First-principles data

Si vacancy near the interface of nitrided SiO2 on 4H-SiC(11-20), 2.2 Å from interface 1, 4H-SiC side
functional: HSE06
remark: one site in one model; the defect moves or rebonds away from this site; includes a wider rearrangement of the stack; this method missed its lab check
E(+2/+1) − E_V in terms of the 4H-SiC valence band edge: 1.22 eV
E(+1/0) − E_V in terms of the 4H-SiC valence band edge: 1.76 eV
E(0/-2) − E_V in terms of the 4H-SiC valence band edge: 2.34 eV